Calculated properties

Within PET-OMAD-S (machine-learned potential), BaCa₄Cd (No. 123) is found to have a lowest zone-center optical phonon frequency (negative if imaginary) of 36.24 cm-1.
Na2AgPO4 (I-42m) was studied in AM05, where its harmonic average of the effective mass of holes over crystal directions equals 1.706 m₀.
monosilane (SiH₄) (No. 15) (at p = 8 GPa) was studied in r2SCAN+rVV10, where its lowest zone-center optical phonon frequency (negative if imaginary) equals 97.79 cm-1.
Within hybrid DFT (HSE06), AlGa₃N₂Sb₂ (No. 156) is found to have a heat of formation of -0.29 eV/atom.